1. reaction Ru(PF3)5(g) + 15/2 N2H4(g) → Ru(s) + 15/2 N2(g) + 5 PH3(g) + 15 HF(g): optB88-vdW//rev-vdW-DF2 (remark: this method missed its lab check, putting depositions too far uphill) E_elec(products) − E_elec(reactants) 7.49 eV, Gibbs free energy of reaction at 200 °C and 1 bar partial pressure of each gas -8.47 eV, Gibbs free energy of reaction at 300 °C and 1 bar partial pressure of each gas -11.23 eV, Gibbs free energy of reaction at 400 °C and 1 bar partial pressure of each gas -14.02 eV
2. reaction 3 MoO2Br2(g) + 4 SiHCl3(g) + 4 H2(g) → MoSi2(s) + 2 MoOBr3(g) + 2 SiCl4(g) + 4 HCl(g) + 4 H2O(g): rev-vdW-DF2 (remark: this method missed its lab check, putting depositions too far uphill) E_elec(products) − E_elec(reactants) 2.07 eV, Gibbs free energy of reaction at 200 °C and 1 bar partial pressure of each gas 1.88 eV, Gibbs free energy of reaction at 300 °C and 1 bar partial pressure of each gas 1.70 eV, Gibbs free energy of reaction at 400 °C and 1 bar partial pressure of each gas 1.54 eV
3. reaction 3 Al(CH3)3(g) + 1/2 [ScCl3]2(g) → Al3Sc(s) + 3 C2H6(g) + 3 CH3Cl(g): r2SCAN+rVV10//rev-vdW-DF2 (remark: this method missed its lab check, putting depositions too far uphill) E_elec(products) − E_elec(reactants) 2.32 eV, Gibbs free energy of reaction at 200 °C and 1 bar partial pressure of each gas 2.17 eV, Gibbs free energy of reaction at 300 °C and 1 bar partial pressure of each gas 2.08 eV, Gibbs free energy of reaction at 400 °C and 1 bar partial pressure of each gas 2.02 eV
4. reaction Rh(acac)3(g) + 9 HCOOH(g) → Rh(s) + 24 CO(g) + 39/2 H2(g), acac: acetylacetonate: r2SCAN+rVV10//rev-vdW-DF2 (remark: this method missed its lab check, putting depositions too far uphill) E_elec(products) − E_elec(reactants) 34.77 eV, Gibbs free energy of reaction at 200 °C and 1 bar partial pressure of each gas 7.00 eV, Gibbs free energy of reaction at 300 °C and 1 bar partial pressure of each gas 2.32 eV, Gibbs free energy of reaction at 400 °C and 1 bar partial pressure of each gas -2.38 eV
5. reaction Mo(N(CH3)2)4(g) + 3 Zn(C2H5)2(g) → Mo(s) + 3 Zn(g) + HN(CH3)2(g) + 15/2 C2H4(g) + 3 HCN(g) + 7 H2(g): RPBE//rev-vdW-DF2 (remark: this method missed its lab check, putting depositions too far uphill) E_elec(products) − E_elec(reactants) 9.93 eV, Gibbs free energy of reaction at 200 °C and 1 bar partial pressure of each gas -3.19 eV, Gibbs free energy of reaction at 300 °C and 1 bar partial pressure of each gas -5.51 eV, Gibbs free energy of reaction at 400 °C and 1 bar partial pressure of each gas -7.83 eV
6. the reaction NbBr5(g) + 9/2 SiH3CH3(g) → NbSi2(s) + 5/2 SiBr2(g) + 27/4 H2(g) + 9/2 CH3(g): rev-vdW-DF2 (remark: this method missed its lab check, putting depositions too far uphill) E_elec(products) − E_elec(reactants) 11.04 eV, Gibbs free energy of reaction at 200 °C and 1 bar partial pressure of each gas 5.07 eV, Gibbs free energy of reaction at 300 °C and 1 bar partial pressure of each gas 4.00 eV, Gibbs free energy of reaction at 400 °C and 1 bar partial pressure of each gas 2.92 eV
7. reaction Co(CO)3(NO)(g) + 5/2 H2(g) → Co(s) + 3 CO(g) + NH3(g) + H2O(g): rev-vdW-DF2 (remark: this method missed its lab check, putting depositions too far uphill) E_elec(products) − E_elec(reactants) -0.35 eV, Gibbs free energy of reaction at 200 °C and 1 bar partial pressure of each gas -1.23 eV, Gibbs free energy of reaction at 300 °C and 1 bar partial pressure of each gas -1.47 eV, Gibbs free energy of reaction at 400 °C and 1 bar partial pressure of each gas -1.70 eV
8. gas-to-solid reaction forming one Ir(s) from IrF₆(g) and 3/2 SiH₄(g), with 3/2 SiF₄(g) and 3 H₂(g) as by-products: RPBE//rev-vdW-DF2 (remark: this method missed its lab check, putting depositions too far uphill) E_elec(products) − E_elec(reactants) -12.91 eV, Gibbs free energy of reaction at 200 °C and 1 bar partial pressure of each gas -13.98 eV, Gibbs free energy of reaction at 300 °C and 1 bar partial pressure of each gas -14.19 eV, Gibbs free energy of reaction at 400 °C and 1 bar partial pressure of each gas -14.40 eV
9. reaction Ni(CH₂CHCH₂)₂(g) + 2/3 Si₃H₈(g) → NiSi₂(s) + 2 CH₃CHCH₂(g) + 5/3 H₂(g): optB88-vdW//rev-vdW-DF2 (remark: this method missed its lab check, putting depositions too far uphill) E_elec(products) − E_elec(reactants) -2.91 eV, Gibbs free energy of reaction at 200 °C and 1 bar partial pressure of each gas -3.95 eV, Gibbs free energy of reaction at 300 °C and 1 bar partial pressure of each gas -4.18 eV, Gibbs free energy of reaction at 400 °C and 1 bar partial pressure of each gas -4.41 eV
10. the reaction 14/3 WSi2(s) + W((CH3)3CN)2(N(CH3)2)2(g) → Si3N4(s) + 19/3 SiC(s) + 17/3 WC(s) + 15 H2(g): r2SCAN+rVV10//rev-vdW-DF2 (remark: this method missed its lab check, putting depositions too far uphill) E_elec(products) − E_elec(reactants) -4.77 eV, Gibbs free energy of reaction at 200 °C and 1 bar partial pressure of each gas -14.98 eV, Gibbs free energy of reaction at 300 °C and 1 bar partial pressure of each gas -16.42 eV, Gibbs free energy of reaction at 400 °C and 1 bar partial pressure of each gas -17.88 eV
11. net ALD reaction TiI₄(g) + 4 SiH₂I₂(g) → TiSi₂(s) + 8 HI(g) + 2 SiI₂(g): RPBE//rev-vdW-DF2 (remark: this method missed its lab check, putting depositions too far uphill) E_elec(products) − E_elec(reactants) 7.65 eV, Gibbs free energy of reaction at 200 °C and 1 bar partial pressure of each gas 4.17 eV, Gibbs free energy of reaction at 300 °C and 1 bar partial pressure of each gas 3.54 eV, Gibbs free energy of reaction at 400 °C and 1 bar partial pressure of each gas 2.90 eV
12. the reaction RhF6(g) + Al(CH3)3(g) + 3 H2(g) → RhAl(s) + 3 CH3(g) + 6 HF(g): optB88-vdW//rev-vdW-DF2 (remark: this method missed its lab check, putting depositions too far uphill) E_elec(products) − E_elec(reactants) -3.68 eV, Gibbs free energy of reaction at 200 °C and 1 bar partial pressure of each gas -6.33 eV, Gibbs free energy of reaction at 300 °C and 1 bar partial pressure of each gas -6.91 eV, Gibbs free energy of reaction at 400 °C and 1 bar partial pressure of each gas -7.48 eV
13. reaction 5/9 Al3Sc(s) + Al(CH3)2Cl(g) → 2/3 Al4C3(s) + 1/3 ScCl3(s) + 2/9 ScH2(s) + 25/9 H2(g): rev-vdW-DF2 (remark: this method missed its lab check, putting depositions too far uphill) E_elec(products) − E_elec(reactants) -0.65 eV, Gibbs free energy of reaction at 200 °C and 1 bar partial pressure of each gas -1.58 eV, Gibbs free energy of reaction at 300 °C and 1 bar partial pressure of each gas -1.67 eV, Gibbs free energy of reaction at 400 °C and 1 bar partial pressure of each gas -1.76 eV
14. reaction 2 Ru(chd)(CO)3(g) + 6 SiH3Cl(g) → Ru2Si3(s) + 2 chd(g) + 3 SiCl2(g) + 6 CO(g) + 9 H2(g), chd: 1,3-cyclohexadiene: rev-vdW-DF2 (remark: this method missed its lab check, putting depositions too far uphill) E_elec(products) − E_elec(reactants) 5.92 eV, Gibbs free energy of reaction at 200 °C and 1 bar partial pressure of each gas -2.33 eV, Gibbs free energy of reaction at 300 °C and 1 bar partial pressure of each gas -3.87 eV, Gibbs free energy of reaction at 400 °C and 1 bar partial pressure of each gas -5.41 eV
15. reaction 1/2 [CoCl2]2(g) + 6 SiH2I2(g) → CoSi2(s) + 3 SiI4(g) + SiCl2(g) + 6 H2(g): optB88-vdW//rev-vdW-DF2 (remark: this method missed its lab check, putting depositions too far uphill) E_elec(products) − E_elec(reactants) -2.28 eV, Gibbs free energy of reaction at 200 °C and 1 bar partial pressure of each gas -3.66 eV, Gibbs free energy of reaction at 300 °C and 1 bar partial pressure of each gas -3.90 eV, Gibbs free energy of reaction at 400 °C and 1 bar partial pressure of each gas -4.16 eV
16. reaction CoCp2(g) + 13/4 Al(C2H5)3(g) → CoAl(s) + 9/4 Al(C2H5)2Cp(g) + 11/8 C2H4(g) + 13/4 C2H6(g): RPBE//rev-vdW-DF2 (remark: this method missed its lab check, putting depositions too far uphill) E_elec(products) − E_elec(reactants) -2.88 eV, Gibbs free energy of reaction at 200 °C and 1 bar partial pressure of each gas -4.16 eV, Gibbs free energy of reaction at 300 °C and 1 bar partial pressure of each gas -4.42 eV, Gibbs free energy of reaction at 400 °C and 1 bar partial pressure of each gas -4.67 eV
17. reaction AlH3(N(CH3)3)(g) + RuO4(g) → RuAl(s) + 1/6 N(CH3)3(g) + 5/6 CH3NCH2(g) + 5/6 CO(g) + 19/6 H2O(g): optB88-vdW//rev-vdW-DF2 (remark: this method missed its lab check, putting depositions too far uphill) E_elec(products) − E_elec(reactants) -4.61 eV, Gibbs free energy of reaction at 200 °C and 1 bar partial pressure of each gas -6.73 eV, Gibbs free energy of reaction at 300 °C and 1 bar partial pressure of each gas -7.19 eV, Gibbs free energy of reaction at 400 °C and 1 bar partial pressure of each gas -7.65 eV
18. the reaction Ta(N(CH3)2)5(g) + 2 SiHCl3(g) → TaSi2(s) + 5 HCN(g) + 1/2 H2(g) + 5 CH4(g) + 6 HCl(g): r2SCAN+rVV10//rev-vdW-DF2 (remark: this method missed its lab check, putting depositions too far uphill) E_elec(products) − E_elec(reactants) 11.55 eV, Gibbs free energy of reaction at 200 °C and 1 bar partial pressure of each gas 0.88 eV, Gibbs free energy of reaction at 300 °C and 1 bar partial pressure of each gas -1.07 eV, Gibbs free energy of reaction at 400 °C and 1 bar partial pressure of each gas -3.01 eV
19. reaction W((CH3)3CN)2(N(CH3)2)2(g) + 2/3 Si3H8(g) → WSi2(s) + 2 CH3C(CH2)CH3(g) + 2 CH3NCH2(g) + 5/3 H2(g) + 2 NH3(g): r2SCAN+rVV10//rev-vdW-DF2 (remark: this method missed its lab check, putting depositions too far uphill) E_elec(products) − E_elec(reactants) 1.30 eV, Gibbs free energy of reaction at 200 °C and 1 bar partial pressure of each gas -2.96 eV, Gibbs free energy of reaction at 300 °C and 1 bar partial pressure of each gas -3.79 eV, Gibbs free energy of reaction at 400 °C and 1 bar partial pressure of each gas -4.62 eV
20. the reaction 2 NiCp2(g) + 1/2 Si2Cl6(g) + 7/2 H2(g) → Ni2Si(s) + 4 CpH(g) + 3 HCl(g): RPBE//rev-vdW-DF2 (remark: this method missed its lab check, putting depositions too far uphill) E_elec(products) − E_elec(reactants) -1.45 eV, Gibbs free energy of reaction at 200 °C and 1 bar partial pressure of each gas -2.16 eV, Gibbs free energy of reaction at 300 °C and 1 bar partial pressure of each gas -2.36 eV, Gibbs free energy of reaction at 400 °C and 1 bar partial pressure of each gas -2.55 eV
21. reaction 1/2 [IrCl3]2(g) + 1/2 Si2H6(g) → IrSi(s) + 3 HCl(g): rev-vdW-DF2 (remark: this method missed its lab check, putting depositions too far uphill) E_elec(products) − E_elec(reactants) -3.49 eV, Gibbs free energy of reaction at 200 °C and 1 bar partial pressure of each gas -4.69 eV, Gibbs free energy of reaction at 300 °C and 1 bar partial pressure of each gas -4.93 eV, Gibbs free energy of reaction at 400 °C and 1 bar partial pressure of each gas -5.16 eV